Calculated properties

Q: What does RPBE on r2SCAN geometries give for Ru vacancy in amorphous Ru₃₇Ta₃₇N₂₆ (avg. over sites) (remark: not checked against measurements; a learned potential made the glass; only 2 sites gave a value; sites were chosen for an easy hop of the host's atom)?
A: The barrier for a neighbouring Ru atom to hop in is 1.36 eV.